First-principles data

SevenNet-0 (machine-learned potential) predicts that trigonal MnNi₃Ga₂ (space group P-3m1) has a volume of 12 Å³/atom.